Computed values

Q: What does r2SCAN+rVV10 give for B$_2$H$_6$ on clean Ru(0001) (coverage 0.99 per nm², reacted: split into B2H5 (on Ru) and H (on Ru), 2 B-H bonds opened) (remark: this method missed its lab check)?
A: The E$_{ads}$ for reactive adsorption from the gas phase (negative if exothermic) is -3.62 eV.